Calculated properties

[r2SCAN] Pt3RhCa2Si4 [C222], point defect Hf_Ca, substitution level 1/6: lattice parameter along the a axis = 5.770 Å, b = 5.766 Å, unit cell dimension c = 10.10 Å, ⟨dNN⟩ (dopant site, 16-fold coordination) = 3.159 Å, change in average atomic volume = -1.397 %